With r2SCAN+rVV10, we obtain for the removal of one surface atom as SiCl2(g) on originally adsorbate-free Si(100) with buckled dimer rows in p(2×2) order, with 8.5 Cl nm⁻² added by adsorption (1.18 nm^2 surface supercell) (remark: not checked against measurements; a rebuilt layer, which a real surface needn't reach; an upper bound) a removal energy (at the easiest site found, with any ligands taken from the surface) of 1.87 eV.